At the r²SCAN+rVV10 level, wolframite-type ScNbO4 shows a formation energy of -3.42 eV per atom.
At the DFT (r2SCAN) level, monoclinic Ta2FeOsAl2 (C2/m, monoclinic) shows a spin polarisation of the current, negative for the minority spin of 17 %, a lowest plasma frequency of any direction of 3.38 eV, a highest plasma frequency of any direction of 4.35 eV, a resistivity times mean free path of 13.8 10⁻¹⁶ Ω m², a resistivity times mean free path, along the best axis of 11.1 10⁻¹⁶ Ω m² and a resistivity times mean free path, along the worst axis of 16.4 10⁻¹⁶ Ω m².
At the DFT (r2SCAN) level, tetragonal PbPrO (P4/nmm, tetragonal) shows a shear modulus of 28 GPa and a Young's modulus of 72 GPa.
At the DFT (PBEsol) level, orthorhombic BeZrF6 (Pnma, orthorhombic) shows a volume of 13.0 Å³ per atom.
According to DFT (r2SCAN), MnFe3O2N3 (P3m1) has a magnetic moment of 0.00 μB per atom.
At the r²SCANh level, Cu24As7PoS31Br (Cm) shows a volume of 18.5 Å³ per atom.
At the DFT (r2SCAN) level, tetragonal NaGd2Os5Si5 (P4/nmm, tetragonal) shows a formation energy of -0.62 eV per atom.
At the r²SCAN+U level, the (311) surface of Sr2CoNbO6 (Fm-3m) (no spin) shows a surface energy of 1.58 J/m².
At the DFT (r2SCAN) level, a tetragonal MgNiN(001) slab (P42/mmc, tetragonal) shows a work function of 4.68 eV.
At the an optimally tuned hybrid with spin-orbit coupling level, tetragonal Cd11Si4O18F2 (P4mm, tetragonal) shows a calculated band gap of 3.69 eV.
According to DFT (r2SCAN), triclinic RbGaSi2S6 (P1, triclinic) has a volume of 23.7 Å³ per atom.
According to DFT (r2SCAN), PbHf2O5 (P-1) has a bulk modulus of 113 GPa.
At the DFT (r2SCAN) level, a tetragonal Al2BiSb(110) slab (I-42d, tetragonal) shows an adsorption energy of whole NH3 in r2SCAN of -1.38 eV.
According to hybrid DFT (HSE06), Zn2PdO4 (P4122) has a magnetic moment of 0.00 μB per atom.
At the r²SCAN+U+rVV10 level, rhombohedral PbTiO3 (R-3, rhombohedral) shows a magnetic moment of 0.00 μB per atom.
According to r²SCAN+rVV10, tetragonal In4SbAsP2 (I-42m, tetragonal) has a shear modulus of 29 GPa and a Young's modulus of 75 GPa.
According to r²SCAN+rVV10, tetragonal Cs2YCuP2 (P-4m2, tetragonal) has a shear modulus of 13 GPa and a Young's modulus of 34 GPa.
At the DFT (r2SCAN) level, a hexagonal Hf5Sn4(10-11) slab (P63/mcm, hexagonal) shows a surface energy of 1.50 J/m².
At the r²SCAN, against HSE06's band edges level, hydrogen in an interstitial position in rhombohedral Al6Ge5 (R-3c, rhombohedral) shows a defect's donor level, below the conduction-band bottom of 0.22 eV, a defect's deepest level, from the nearer band edge of 0.22 eV, a defect's acceptor level, above the valence-band top of 0.61 eV and a formation energy of interstitial H⁺ at the valence-band top of 0.97 eV.
According to DFT (r2SCAN), orthorhombic CsAlGeO4 (Pna21, orthorhombic) has a volume of 17.4 Å³ per atom.
At the DFT (r2SCAN) level, a cubic CdIr2Se4(311) slab (Fd-3m, cubic) shows a surface energy of 0.91 J/m².
At the RPBE level, a hexagonal TiInB(0001) slab (P-6m2, hexagonal) (slab: large) shows an adsorption energy of O by RPBE of 0.69 eV, an adsorption energy of CH3 by RPBE of 1.22 eV and an adsorption energy of O less that of CH3 by RPBE of -0.53 eV.
According to r²SCAN+rVV10, tetragonal La2MgPd2 (P4/mbm, tetragonal) has a magnetic moment of 0.00 μB per atom.
At the DFT (r2SCAN) level, monoclinic CuAu5Tl3As4P2 (P21/m, monoclinic) shows a magnetic moment of 0.00 μB per atom.